Simulation summary

[RPBE//rev-vdW-DF2] SiH3CH3* → CH3* + SiH3* on NiSi2(111) with Si termination and a PF3 precoverage of 1.7 per nm², 1.15 nm² cell (remark: the reactant is unbound in this method, so this means little): forward activation barrier from the adsorbed reactant = 1.89 eV